Al$_{2}$InGa$_{3}$P$_{6}$ (aluminum indium gallium phosphide) in Cm; revPBE+D3(BJ) (remark: doubtful: the cell isn't fully relaxed); V/N: 20.7 Å^3/atom
Co$_{2}$HfSi$_{2}$ (cobalt hafnium silicide) in I4/mmm, (100) facet, 7.4 Å film; r²SCAN; surface energy per unit area: 2.84 J/m2
gamma-GaSe in R3m, sheet, 2 layers; HSE06@PBE; EA: 3.51 eV; vs observed: GaSe (phase not stated): electron affinity = 3.35 eV
NaSnP in P63mc, neutral P interstitial, 24-atom cell, from the pure elements; LAK (remark: doubtful: it includes the strain energy of another functional's geometry); formation enthalpy: 1.73 eV
wurtzite CdSe in P63mc, (11-20) surface, 6.5 Å film; GGA-PBEsol; EA: 4.07 eV; vs observed: CdSe (wurtzite, P63mc): electron affinity = 4.95 eV (300 K)
Fe$_{2}$Ni$_{2}$Tl$_{2}$Te$_{3}$S in C2; LDA (remark: not the ground state; doubtful: it includes the strain energy of another functional's geometry); formation energy from the elements: -0.10 eV atom⁻¹
NbGaC$_{2}$ (niobium gallium carbide) in P$\bar{3}$m1, (11$\bar{2}$0) facet, 7.0 Å film; GGA-PBEsol; density of states within about 0.2 eV of the Fermi energy: 0.255 states/eV per atom
BaCP$_{2}$(10$\bar{1}$0) surface in R$\bar{3}$m, 9.0 Å film; HSE06@PBE; calculated smallest valence-to-conduction band gap at the same k-point: 1.570 eV
Mn$_{2}$AlB$_{2}$ MAB phase, $\mathrm{Mo_{Mn}}$ center, 1 in 10; GGA-PBE; a-axis lattice constant: 2.909 Å; b-axis lattice constant: 11.13 Å; lattice parameter c: 2.881 Å; mean dopant–neighbour distance over the 6 closest atoms: 2.237 Å; change in average atomic volume: 2.879 %
Zn3CdO4 in Pm-3m; GGA-PBE; formation energy from the elements: -1.13 eV atom⁻¹
2H-Ge(11$\bar{2}$0) surface, 8.0 Å film, hydrogen-capped; GGA-PBE; ionization potential: 4.69 eV
rock-salt HfN in Fm-3m, S substituting for N, 1 in 27; r²SCAN; density of states within about 0.4 eV of the Fermi energy: 0.291 states/eV per atom